Calculated properties

formula & space group & functional & result \\
\hline
trigonal AgPd$_2$Te$_3$ & P$\bar{3}$m1 & r2SCAN & states at the Fermi level per eV per atom of its element (Ag 4d) 0.034; states at the Fermi level per eV per atom of its element (Pd 4d) 0.081; states at the Fermi level per eV per atom of its element (Te 5s) 0.009; states at the Fermi level per eV per atom of its element (Te 5p) 0.31 \\
SrAg2Sn2 & P4/nmm & r2SCAN & states at the Fermi level per eV per atom of its element (Sr 4d) 0.36; states at the Fermi level per eV per atom of its element (Ag 4d) 0.077; states at the Fermi level per eV per atom of its element (Sn 5s) 0.058; states at the Fermi level per eV per atom of its element (Sn 5p) 0.58 \\
triclinic KHg & P$\bar{1}$ & r2SCAN & states at the Fermi level per eV per atom of its element (Hg 5d) 0.003 \\
TiTaSn & I4/mmm & r2SCAN & states at the Fermi level per eV per atom of its element (Ti 3d) 0.88; states at the Fermi level per eV per atom of its element (Ta 5d) 0.44; states at the Fermi level per eV per atom of its element (Sn 5s) 0.005; states at the Fermi level per eV per atom of its element (Sn 5p) 0.14 \\
MnPd15Sb4 & P4/mmm & r2SCAN & states at the Fermi level per eV per atom of its element (Mn 3d) 0.091; states at the Fermi level per eV per atom of its element (Pd 4d) 0.29; states at the Fermi level per eV per atom of its element (Sb 5s) 0.041; states at the Fermi level per eV per atom of its element (Sb 5p) 0.55 \\
VMoNi & P4/nmm & r2SCAN & states at the Fermi level per eV per atom of its element (V 3d) 1.00; states at the Fermi level per eV per atom of its element (Mo 4d) 0.29; states at the Fermi level per eV per atom of its element (Ni 3d) 0.45 \\
Nb2VTe4 & C2/m & r2SCAN & states at the Fermi level per eV per atom of its element (Nb 4d) 0.74; states at the Fermi level per eV per atom of its element (V 3d) 0.83; states at the Fermi level per eV per atom of its element (Te 5s) 0.010; states at the Fermi level per eV per atom of its element (Te 5p) 0.15 \\
hexagonal Mg$_3$Ag$_5$In & P6$_3$/mcm & r2SCAN & states at the Fermi level per eV per atom of its element (Ag 4d) 0.026; states at the Fermi level per eV per atom of its element (In 5s) 0.087; states at the Fermi level per eV per atom of its element (In 5p) 0.43 \\
tetragonal TiMo$_8$ & I4/mmm & r2SCAN & states at the Fermi level per eV per atom of its element (Ti 3d) 0.47; states at the Fermi level per eV per atom of its element (Mo 4d) 0.40 \\
BaLa4S6 & Cmcm & r2SCAN+rVV10 & states at the Fermi level per eV per atom of its element (Ba 5d) 0.075; states at the Fermi level per eV per atom of its element (La 5d) 0.64; states at the Fermi level per eV per atom of its element (La 4f) 0.12; states at the Fermi level per eV per atom of its element (S 3p) 0.053 \\
Zr3Cu2AuAl3 & P-62m & r2SCAN & states at the Fermi level per eV per atom of its element (Zr 4d) 0.58; states at the Fermi level per eV per atom of its element (Cu 3d) 0.12; states at the Fermi level per eV per atom of its element (Au 5d) 0.040; states at the Fermi level per eV per atom of its element (Al 3p) 0.16 \\
TiV4Mn & C2/m & r2SCAN & states at the Fermi level per eV per atom of its element (Ti 3d) 0.45; states at the Fermi level per eV per atom of its element (V 3d) 1.02; states at the Fermi level per eV per atom of its element (Mn 3d) 0.43 \\
monoclinic Ti$_6$WAl$_3$ & P2$_1$/m & r2SCAN & states at the Fermi level per eV per atom of its element (Ti 3d) 0.83; states at the Fermi level per eV per atom of its element (W 5d) 0.30; states at the Fermi level per eV per atom of its element (Al 3p) 0.16 \\
tetragonal Gd$_2$Sc$_2$Tl$_2$O & I4/mmm & r2SCAN & states at the Fermi level per eV per atom of its element (Gd 5d) 0.40; states at the Fermi level per eV per atom of its element (Gd 4f) 0.021; states at the Fermi level per eV per atom of its element (Sc 3d) 0.12; states at the Fermi level per eV per atom of its element (Tl 6s) 0.005; states at the Fermi level per eV per atom of its element (Tl 6p) 0.18; states at the Fermi level per eV per atom of its element (O 2p) 0.016 \\
Ta8WMo2 & C2/m & r2SCAN & states at the Fermi level per eV per atom of its element (Ta 5d) 0.75; states at the Fermi level per eV per atom of its element (W 5d) 0.59; states at the Fermi level per eV per atom of its element (Mo 4d) 0.50 \\
orthorhombic Ti$_5$Ir$_6$Cu & Immm & r2SCAN & states at the Fermi level per eV per atom of its element (Ti 3d) 0.77; states at the Fermi level per eV per atom of its element (Ir 5d) 0.29; states at the Fermi level per eV per atom of its element (Cu 3d) 0.16 \\
monoclinic Ni$_8$SiB$_2$ & C2/m & r2SCAN & states at the Fermi level per eV per atom of its element (Ni 3d) 0.61; states at the Fermi level per eV per atom of its element (Si 3p) 0.24; states at the Fermi level per eV per atom of its element (B 2p) 0.20 \\
orthorhombic V$_4$SiC$_2$ & Cmcm & r2SCAN & states at the Fermi level per eV per atom of its element (V 3d) 0.85; states at the Fermi level per eV per atom of its element (Si 3p) 0.071; states at the Fermi level per eV per atom of its element (C 2p) 0.051 \\
BaPt2InSn & P21/m & r2SCAN & states at the Fermi level per eV per atom of its element (Ba 5d) 0.61; states at the Fermi level per eV per atom of its element (Pt 5d) 0.27; states at the Fermi level per eV per atom of its element (In 5s) 0.053; states at the Fermi level per eV per atom of its element (In 5p) 0.73; states at the Fermi level per eV per atom of its element (Sn 5s) 0.068; states at the Fermi level per eV per atom of its element (Sn 5p) 0.56 \\
cubic HfIrPtZn & F$\bar{4}$3m & r2SCAN & states at the Fermi level per eV per atom of its element (Hf 5d) 0.47; states at the Fermi level per eV per atom of its element (Ir 5d) 0.62; states at the Fermi level per eV per atom of its element (Pt 5d) 0.44; states at the Fermi level per eV per atom of its element (Zn 3d) 0.007 \\
orthorhombic MgRh$_2$Al$_3$ & Cmcm & r2SCAN & states at the Fermi level per eV per atom of its element (Rh 4d) 0.27; states at the Fermi level per eV per atom of its element (Al 3p) 0.26 \\
rhombohedral CaSc$_3$Pd$_8$ & R3m & r2SCAN & states at the Fermi level per eV per atom of its element (Ca 3d) 0.21; states at the Fermi level per eV per atom of its element (Sc 3d) 0.67; states at the Fermi level per eV per atom of its element (Pd 4d) 0.29 \\
MgPdPt4 & P21/m & r2SCAN & states at the Fermi level per eV per atom of its element (Pd 4d) 0.98; states at the Fermi level per eV per atom of its element (Pt 5d) 1.16 \\
tetragonal Ti$_9$S$_2$ & I4$_1$/amd & r2SCAN & states at the Fermi level per eV per atom of its element (Ti 3d) 0.83; states at the Fermi level per eV per atom of its element (S 3p) 0.045 \\
tetragonal CrNiRh$_2$ & P4/mmm & r2SCAN & states at the Fermi level per eV per atom of its element (Cr 3d) 1.09; states at the Fermi level per eV per atom of its element (Ni 3d) 0.76; states at the Fermi level per eV per atom of its element (Rh 4d) 0.83 \\
La3Pd5 & Cmcm & r2SCAN & states at the Fermi level per eV per atom of its element (La 5d) 0.58; states at the Fermi level per eV per atom of its element (La 4f) 0.064; states at the Fermi level per eV per atom of its element (Pd 4d) 0.11 \\
tetragonal La$_2$Ir$_3$CuSn$_4$ & P$\bar{4}$m2 & r2SCAN & states at the Fermi level per eV per atom of its element (La 5d) 0.71; states at the Fermi level per eV per atom of its element (La 4f) 0.082; states at the Fermi level per eV per atom of its element (Ir 5d) 0.64; states at the Fermi level per eV per atom of its element (Cu 3d) 0.13; states at the Fermi level per eV per atom of its element (Sn 5s) 0.033; states at the Fermi level per eV per atom of its element (Sn 5p) 0.40 \\
cubic Y$_4$Ga$_{12}$Al & Im$\bar{3}$m & r2SCAN & states at the Fermi level per eV per atom of its element (Y 4d) 0.59; states at the Fermi level per eV per atom of its element (Ga 4s) 0.077; states at the Fermi level per eV per atom of its element (Ga 4p) 0.28; states at the Fermi level per eV per atom of its element (Al 3p) 0.057 \\
La2NiRh4Ge3 & P-4m2 & r2SCAN & states at the Fermi level per eV per atom of its element (La 5d) 0.51; states at the Fermi level per eV per atom of its element (La 4f) 0.072; states at the Fermi level per eV per atom of its element (Ni 3d) 1.18; states at the Fermi level per eV per atom of its element (Rh 4d) 0.44; states at the Fermi level per eV per atom of its element (Ge 4s) 0.038; states at the Fermi level per eV per atom of its element (Ge 4p) 0.34 \\
Ag14Mn2Se9 & P-3 & r2SCAN & states at the Fermi level per eV per atom of its element (Ag 4d) 0.004; states at the Fermi level per eV per atom of its element (Mn 3d) 0.005; states at the Fermi level per eV per atom of its element (Se 4p) 0.014 \\
orthorhombic Cu$_2$NiS$_3$ & Imm2 & r2SCAN & states at the Fermi level per eV per atom of its element (Cu 3d) 0.51; states at the Fermi level per eV per atom of its element (Ni 3d) 0.86; states at the Fermi level per eV per atom of its element (S 3p) 0.70 \\
trigonal Sn$_3$SeS$_2$ & P$\bar{3}$m1 & r2SCAN+rVV10 & states at the Fermi level per eV per atom of its element (Sn 5s) 0.004; states at the Fermi level per eV per atom of its element (Sn 5p) 0.015; states at the Fermi level per eV per atom of its element (Se 4p) 0.006; states at the Fermi level per eV per atom of its element (S 3p) 0.006 \\